Fe on Si's site in diamond cubic Si [Fd-3m] (charge -1, spin 5/2, about Td symmetry, nucleus: Si with 4 Si at 2.35 to 2.36 Å, 7.7 Å from the atom with the most spin, mean of 12 alike) was studied in DD-PBE0 on HSE06 geometries, where its Voronoi spin population of the atom equals 0.008 electrons.
Within BEEF-vdW + harmonic transition-state theory on rescaled rev-vdW-DF2 geometries and vibrations, inward diffusion of C at the Rh(100) surface (1.7 C atoms/nm², from its most stable site up to 2.15 Å deep to that 2.15 to 4.3 Å deep) is found to have a common logarithm of the first-order rate constant (s⁻¹) at 200 °C of -4.5, a common logarithm of the first-order rate constant (s⁻¹) at 300 °C of -1.4 and a common logarithm of the first-order rate constant (s⁻¹) at 400 °C of 0.7.
Within CCSD(T)//ωB97X-D3(BJ), the gas-phase ligand exchange Cu(Me-amd) + BH3 → CuH + BH2N(C(CH3)(NCH3))(CH3) (Me-amd: N,N'-dimethylacetamidinate) (remark: not checked against measurements; its basis overbinds saddles with such heavy atoms, so the barrier is probably too low) is found to have an enthalpy change at 298 K from the separated reactants to the singlet activated complex of step 2 of 2 of -235.3 kJ/mol.
MoO2Cl2 adsorbed on a full inhibitor layer of bis(dimethylamino)dimethylsilane (bound by SiMe2(NMe2)2 → SiC6H17N2* + ½ H2; 1.2 per nm²) on clean Pt(111) (in-plane cell area 1.67 nm²) was studied in transition-state theory on r²SCAN+rVV10 (remark: not checked against measurements; with estimated vibrations), where its Arrhenius desorption activation energy of the intact molecule at 400 °C equals 1.61 eV, its log10 of the pre-exponential factor for molecular desorption in s⁻¹ at 400 °C equals 17.4, its log10 k$_{des}$ (k$_{des}$ in s⁻¹) for desorption of the intact molecule at 250 °C equals 1.8, its log10 k$_{des}$ (k$_{des}$ in s⁻¹) for desorption of the intact molecule at 400 °C equals 5.3 and its log10 k$_{des}$ (k$_{des}$ in s⁻¹) for desorption of the intact molecule at 550 °C equals 7.5.